First-principles data

With scalar-relativistic CCSD(T), we obtain for an isolated pair of neutral Ba and Pt atoms (lowest electronic state found, head-on collision, by centre-of-mass energy) (remark: not checked against measurements) a distance of closest approach at 300 eV of 1.029 angstrom and a distance of closest approach at 3000 eV of 0.572 angstrom.
Calculations on H loss from Ti(CH₃)₂* to give Ti(CH₂)(CH₃)* and H* on the Si-terminated (210) facet of TiSi (axis convention b < c < a) with optB88-vdW//rev-vdW-DF2 (remark: the same calculation in rev-vdW-DF2 missed its lab check) yield an activation energy (E_a) relative to the adsorbed reactant state of 1.08 eV.
With r2SCAN-D4//rev-vdW-DF2, we obtain for gaseous HfC10H30N6Si in the saturated vapor over solid Hf2(C6H18N4Si)2(NMe2)4 (C6H18N4Si has SMILES CN(C)[Si]([N-2])(N(C)C)N(C)C) (crystalline molecular solid, P21/c symmetry, primitive-cell Z = 2) (remark: the same calculation in rev-vdW-DF2 missed its lab check on differences between like compounds; melting and decomposition are ignored; this method overstates metal-organics' vapor pressures, on average over tenfold) a molar fraction at a saturation vapour pressure of 1 Torr of 1e-16.
With transition-state theory on rev-vdW-DF2//r2SCAN+rVV10, we obtain for (cyclopentadienyl)tris(dimethylamido)hafnium adsorbed on a full inhibitor layer of aniline (bound by aniline → C6H6N* + ½ H2; 2.0 per nm²), less one molecule per cell, on bare W(110) (1.48 nm² cell) (remark: not checked against measurements; with estimated vibrations) an Arrhenius parameter E_a of molecular desorption at 250 °C of 2.01 eV, a log10(k_des/s⁻¹) for molecular desorption at 150 °C of 0.0, a log10(k_des/s⁻¹) for molecular desorption at 250 °C of 4.6 and a log10(k_des/s⁻¹) for molecular desorption at 350 °C of 7.7.
With HSE06, we obtain for the V_In–Ga_Zn pair in GaInO₄Zn (P2/m) (Ga and Zn ordered in rows, charge -1, spin 1/2, on the In site with 6 O at a mean 2.19 Å, about Cs symmetry, nucleus: Ga with 4 O at 1.81 to 1.90 Å, part of the defect, 5.72 Å from the atom with the most spin) (remark: the isotropic part lacks core polarization) a gallium-69 hyperfine parameter along the principal axis of weakest coupling of -0.07 MHz, a gallium-69 hyperfine parameter along the principal axis of second-strongest coupling of -0.11 MHz and a principal value of A(⁶⁹Ga) with the greatest magnitude of 0.19 MHz.
With HSE06 (partly with r2SCAN force constants) + T-matrix and Boltzmann transport, we obtain for the Znᵢ defect in BN (F4̄3m) (charge state +2, free-carrier scattering neglected, defect concentration 1 × 10²⁰ cm⁻³) (remark: the same calculation in r2SCAN missed its lab check on dopants that give free carriers; the defect's scattering is probably a little low; from a small supercell, whose images affect the defect strongly) a lattice thermal conductivity at 300 K with defect scattering from force-constant changes only (defect mass neglected) of 421 W/(m·K).
With r²SCAN, we obtain for an O atom (neighbours Ga at 1.86 Å (which has 3 O), Ga at 1.88 Å (4 O), In at 2.25 Å (6 O); 2.88 Å from the defect) at an O vacancy (charge +1; the missing O was bonded to 1 In and 2 Ga; nearest metals Ga at 1.8 Å, Ga at 1.9 Å, In at 2.0 Å, Ga at 3.0 Å and Ga at 3.3 Å) in amorphous In-Ga-O with In:Ga = 1:2 (remark: not checked against measurements; a learned potential made the glass; this form is never the stable one in HSE06) a ¹⁷O a_iso of -60.1 MHz, a ¹⁷O hyperfine tensor eigenvalue closest to zero of -50.3 MHz, a principal value of A(¹⁷O) with the second-largest magnitude of -50.6 MHz and a principal ¹⁷O hyperfine coupling constant of largest magnitude of -79.3 MHz.
Calculations on the bond-breaking step C₂H₂* → CHC* + hydrogen adatom on rhodium (111) with a preadsorbed CH₃C density of 4.0 nm⁻² (supercell area of 1.01 nm²) with harmonic transition-state theory on r2SCAN+rVV10//rev-vdW-DF2 (remark: the same calculation in rev-vdW-DF2 missed its lab check on clean surfaces' barriers; the slab's lower magnetic state isn't used) yield a log10(k_f/s⁻¹) at 200 °C of 5.0, a log10(k_f/s⁻¹) at 300 °C of 6.6, a log10(k_f/s⁻¹) at 400 °C of 7.7 and a lg(k_rev/s⁻¹) at 300 °C, site-normalised, unit coverages of 6.9.
Calculations on the reaction [C4H10O3P]* + Ru(dmbd)(CO)3 → [C4H10O3P]Ru(dmbd)(CO)2* + CO (Ru(dmbd)(CO)3 = tricarbonyl(2,3-dimethylbutadiene)ruthenium) at a full inhibitor layer of butylphosphonic acid (bound by BuPO3H2 + OH* → PC4H10O3* + H2O; 3.4 per nm²) on a-SiO₂ slab with 4.1 surface OH per nm² (cell footprint 1.45 nm², gas pressure set to 10 Pa) with transition-state theory on r2SCAN+rVV10 (remark: not checked against measurements; an unconfirmed saddle; one patch of a glass that a learned potential made; the slab has a lower form; with estimated vibrations) yield an Arrhenius parameter E_a for the rate constant from the adsorbed state at 250 °C of 1.42 eV, a log10 of the attempt frequency for reaction from the adsorbed state in s⁻¹ at 250 °C of 13.6, a log10 of the forward rate constant from the adsorbed state (s⁻¹) at 250 °C of -0.1, a log10 of the reverse rate constant in s⁻¹ at 250 °C of 11.0 and a log10 of the reaction probability per impingement at T = 250 °C of -13.9.
With ωB97M-V/C-PCM//B3LYP-D4, we obtain for the oxidative attack of Br₂ on the In–P bond of the InCl₂(H₂O)–PH₂ cluster model of InP in water (stepwise oxidation mechanism, 3 additional explicit waters, etchant concentration 1 mol/L) (remark: this method missed its lab check; includes the metal's uptake of water; the metal may hold too few waters) a reactant-complex free energy at 25 °C, referenced to the free reactants of 10.2 kJ/mol, a Gibbs energy of the intermediate relative to the separated reactants (with the bond whole and no new group other than water on the metal after the oxidant has split, 25 °C) of -173.6 kJ/mol and a free energy of the product complex with respect to the isolated reactants at 25 °C of -242.1 kJ/mol.
With HSE06-D3//r2SCAN+rVV10, we obtain for acetic acid adsorbed on GaN(0001), with OH on three in four of the top Ga atoms and H2O on the rest (not dissociated, surface concentration 0.95E14 cm-2) (remark: not checked against measurements; the slab has an unscreened polarization field; the surface is metastable, as it has a lower form) an adsorbate binding energy E_b (more negative = stronger binding) of -0.83 eV.
With rev-vdW-DF2, we obtain for Al(dmap)(CH3) adsorbed on Ni(111) (dmap: 1-dimethylamino-2-propoxide) a shortest adsorbate-to-substrate Al–Ni bond distance of 2.41 angstrom, a shortest adsorbate-to-substrate O–Ni bond distance of 2.05 angstrom, an Al–C bond distance in the adsorbate of 1.99 angstrom, a d_max(C-C) within the adsorbate of 1.53 angstrom, an Al–O bond distance in the adsorbate of 1.83 angstrom and a C–O bond distance in the adsorbate of 1.43 angstrom.